formula, case, functional, remark, overall mean magnitude of the ⁷¹Ga NMR quadrupolar coupling C_Q [MHz], average magnitude of C_Q(⁷¹Ga) for the 9 Ga atoms bonded to 4 O [MHz], average magnitude of C_Q(⁷¹Ga) for the 3 Ga atoms bonded to 5 O [MHz]
amorphous In-Ga-Zn oxide (In:Ga:Zn = 4:1:1), "12 Ga atoms, defect-free, quenched sample 6", HSE06 on r2SCAN geometries, such values missed their lab check; a learned potential made the glass, 18.6, 19.5, 15.9